Simulation summary

Task: estimate the PBEsol+DMFT result for the (10$\bar{1}$0) Mn$_3$Sn surface (No. 194) (13.9 Å slab).
Answer: maximum PM-phase persistent d-shell moment 2.692 μ_B and largest instantaneous d-electron local moment 3.106 μ_B

Q: What does r²SCAN+rVV10 give for a neutral O monovacancy (V$_\text{O}$) (site 2 of 3) in NiSe$_2$O$_5$ (No. 15) (calculated in a cell of 32 atoms)?
A: The total magnetic moment per cell is 0.000 μ_B and the maximum spin magnetic moment on a single atom is 1.696 μ_B.

Task: estimate the optB88-vdW result for a neutral Sb monovacancy (V$_\text{Sb}$) in ordered In$_{0.75}$Al$_{0.25}$As$_{0.75}$Sb$_{0.25}$ (No. 25) (32 atoms per supercell, pure elements as reference) (remark: doubtful: it includes the strain energy of another functional's geometry).
Answer: E$_{form}$ 2.4 eV

Task: estimate the PET-OMat-S (machine-learned potential) result for monoclinic Li2UBr6 (C2/m).
Answer: formation energy from the elements -1.6 eV per atom

Q: What does HSEsol give for La$_3$NiCu$_3$ (No. 2)?
A: The N(E) within ~0.4 eV of E$_F$ is 0.536 states/eV per atom.

Task: estimate the HSE06 result for O substituting for S in Pt2SSe (P-4m2) (1 in 8).
Answer: substitutional energy 1.2 eV

Q: What does vdW-DF-cx give for a neutral Sn-on-Ge antisite (site 2 of 7) in Sn6Ge7Si3 (Pm) (32-atom cell, from the pure elements) (remark: doubtful: it includes the strain energy of another functional's geometry)?
A: The E$_{form}$ is 0.1 eV.

Q: What does r2SCAN give for Sr2SO5 (C2)?
A: The crystallographic density D$_x$ is 3.849 g/cm^3, the average nearest-neighbor distance ⟨d$_{NN}$⟩ is 1.790 angstrom, the lattice constant a is 6.396 angstrom, the b lattice parameter is 6.392 angstrom, the lattice parameter c is 6.065 angstrom and the conventional unit-cell parameter β is 90.58 degrees.

Task: estimate the HSE12 result for the (010) Ba$_2$CaAg$_2$S$_4$ surface (No. 12) (8.1 Å slab).
Answer: calculated minimum direct band gap 2.169 eV

Q: What does r²SCAN-L give for neutral antisite Ru on the Ir sublattice (Ru$_\text{Ir}$) in Hf$_3$Ru$_2$Ir (No. 123) (24 atoms per supercell, pure elements as reference) (remark: doubtful: it includes the strain energy of another functional's geometry)?
A: The E$_{form}$ is 0.2 eV.

Task: estimate the PBEsol result for Sr at the Ta position (Sr$_\text{Ta}$) in M-YTaO$_4$ (No. 15) (1 out of 4).
Answer: total magnetic moment per cell 3 μ_B and maximum spin magnetic moment on a single atom 0.527 μ_B

Task: estimate the HSE06 result for the (110) Co$_2$PtCu$_2$ surface (No. 71) (6.3 Å slab) (remark: doubtful: it includes the strain energy of another functional's geometry).
Answer: surface energy per unit area 1.3 J/m²

Task: estimate the r²SCAN+rVV10 result for the (010) BaNiGe surface (No. 62) (4.2 Å slab).
Answer: electron affinity 2.3 eV

Task: estimate the PBEsol result for a neutral O monovacancy (V$_\text{O}$) (site 3 of 12) in MoO$_3$ (No. 1) (32-atom supercell, Mo-rich conditions).
Answer: E$_{form}$ 0.8 eV

Task: estimate the r2SCAN result for a neutral Ga self-interstitial (Ga$_\text{i}$) in Y$_6$GaAs$_2$Se$_3$ (No. 12) (calculated in a cell of 36 atoms).
Answer: largest displacement of a host atom 0.501 angstrom

Q: What does r2SCAN give for Sb substituting for Ge in Zr5Ge3 (P63/mcm) (1 in 12)?
A: The substitutional energy is 0.4 eV.

Task: estimate the PET-OMAD-S (machine-learned potential) result for Ca$_5$As$_4$P$_4$ (No. 12) (remark: without LO-TO splitting).
Answer: highest Γ-point phonon frequency 454 1/cm

Q: What does PBEsol give for Ag$_3$CuIn (No. 62)?
A: The N(E) within ~0.4 eV of E$_F$ is 0.270 states/eV per atom, the Hill-averaged shear modulus G$_H$ is 21.36 GPa, the polycrystalline Young's modulus (Hill) is 60.22 GPa, the ν (Hill average) is 0.409, the v$_L$ (polycrystal) is 3.716 km s⁻¹ and the S-wave velocity of the polycrystalline material is 1.455 km s⁻¹.

Q: What does vdW-DF2 give for V$_2$SeS$_3$H$_2$ (No. 6)?
A: The V/N is 15 Å³ per atom.

Q: What does HSE06 give for the (100) LaAgOSe surface (No. 129) (4.1 Å slab)?
A: The calculated minimum direct band gap is 2.028 eV.

Task: estimate the HISS result for Ta$_5$Mo (No. 164).
Answer: N(E) within ~0.4 eV of E$_F$ 0.810 states/eV per atom

Q: What does r2SCAN give for the (100) BeZn$_2$Te$_3$ surface (No. 44) (6.3 Å slab)?
A: The surface energy per unit area is 0.4 J/m².

Task: estimate the PBEsol result for Pd at the Al position (Pd$_\text{Al}$) in Mn$_2$AlB$_2$ MAB phase (1 out of 5) (remark: doubtful: it relaxed to a cell whose proportions differ from the given one's by over 8%).
Answer: N(E) within ~0.4 eV of E$_F$ 0.722 states/eV per atom, spin polarization ratio near the Fermi energy 2.15 %, total magnetic moment per cell 0.927 μ_B and maximum spin magnetic moment on a single atom 0.111 μ_B

Q: What does PBEsol give for ordered PuSe$_{0.75}$S$_{0.25}$ (No. 221)?
A: The N(E) within ~0.4 eV of E$_F$ is 2.966 states/eV per atom, the spin polarization ratio near the Fermi energy is 89.99 %, the Hill-averaged shear modulus G$_H$ is 42.33 GPa, the polycrystalline Young's modulus (Hill) is 107.7 GPa, the Γ-point frequency of the computational cell's topmost phonon branch is 213.5 1/cm and the maximum spin magnetic moment on a single atom is 5.004 μ_B.